Computed values

compound, system, functional, remark, result
aqueous-phase ring-opening Si–O cleavage by H₃PO₄ at the Si(OH)₂-O linkage of Si(OH)₂O(SiH₂O) (a cluster model of strained SiO₂), "3 further explicit waters, etchant at 1 mol/L, associative path", ωB97M-V/C-PCM//B3LYP-D4, "this method missed its lab check; in ωB97M-V/SMD it lies below a neighboring minimum, so is no barrier from that side; a structure keeps a stray imaginary mode", "relative free energy of the second transition structure (H transfer) at 25 °C, with the sum of the isolated reactants set to zero 4.4 kJ/mol"
"aqueous cleavage of the Si-O bond of SiF-O at a corner of the cube Si8O12, whose other corners bear H (a cluster model of SiO2) by water", "3 further explicit waters, in pure water, associative path", PBE0-D3(BJ)/SMD//B3LYP-D4, "this method missed its lab check; in ωB97M-V/SMD it lies below a neighboring minimum, so is no barrier from that side", "relative free energy of the second transition structure (H transfer) at 25 °C, with the sum of the isolated reactants set to zero 32.8 kJ/mol"
breaking of the silicon-silicon bond in SiF₃-SiH₃ (a molecular model of silicon) by the OH⁻ ion in water, "3 further explicit waters, etchant at 1 mol/L, associative path", LC-ωPBE-D3(BJ)/SMD//B3LYP-D4, "this method missed its lab check; in ωB97M-V/SMD it lies below a neighboring minimum, so is no barrier from that side", "ΔG(TS2, 2 H transfers) vs. separated reactants at 25 °C 15.0 kJ/mol"
the aqueous cleavage of the Si-O bond of Si(OH)2F-OSiH3 (a cluster model of SiO2) by HF with H3O⁺, "3 further explicit waters, etchant at 1 mol/L, its parts already together, associative path", DLPNO-CCSD(T)/CBS//B3LYP-D4 plus ωB97M-V/SMD solvation, "this method missed its lab check; in ωB97M-V/SMD it lies below a neighboring minimum, so is no barrier from that side", "relative free energy of the second transition structure (H transfer) at 25 °C, with the sum of the isolated reactants set to zero 34.3 kJ/mol"